First-principles data

Compound	Space group	Method	States at the Fermi level [per eV per atom]
YAu₄Ga intermetallic	P2/m	r2SCAN	0.35
lanthanum diantimonide (LaSb₂)	P2₁/c	r2SCAN+rVV10	0.028
Cr₃RhN (chromium rhodium nitride)	Pm3̄m	r2SCAN	0.74
Ba₂InSb₂ (barium indium antimonide)	Cmc2₁	r2SCAN+rVV10	0.31
BaAuSnGe₂ (barium gold tin germanide)	I4mm	r2SCAN	0.24
RhPtBi₂ intermetallic	Pm	r2SCAN	0.45
ScTi2Ir2	Cmcm	r2SCAN	0.55
YAuZn₄ intermetallic	Cmcm	r2SCAN	0.49
La₂Mg₃Ag₂ intermetallic	C2/m	r2SCAN	0.64
La₂CuGe₃ (lanthanum copper germanide)	P6̄m2	r2SCAN	0.37
ScRh₄CuGa₂ intermetallic	P4/mmm	r2SCAN	0.37
HoCr₆Ge₆ (holmium chromium germanide)	Amm2	r2SCAN	0.32
Ca2CuIn8	P4/mmm	r2SCAN	0.40
MgCuAu₆ intermetallic	P4/mmm	r2SCAN	0.30
Y₂Au₄ZnIn intermetallic	P4/mmm	r2SCAN	0.45
Hf2TiNi4Ge4	Immm	r2SCAN	0.28